{"compound": "magnesium oxide (MgO)", "system": "point defect Ni(i), charge-neutral", "method": "GGA-PBEsol", "remark": "rough, as an atom is too loosely held to be harmonic", "Ni self-force constant along the softest principal axis [eV/Å²]": 5.5, "Ni self-force constant in the principal direction of intermediate stiffness [eV/Å²]": 26.4, "on-site IFC of Ni (stiffest axis) [eV/Å²]": 29.4}
{"compound": "zinc oxide (ZnO)", "system": "point defect Ni(Zn), q = +1, spin state 2S = 3", "method": "HSE", "Ni self-force constant along the softest principal axis [eV/Å²]": 17.3, "Ni self-force constant in the principal direction of intermediate stiffness [eV/Å²]": 18.2, "on-site IFC of Ni (stiffest axis) [eV/Å²]": 18.2}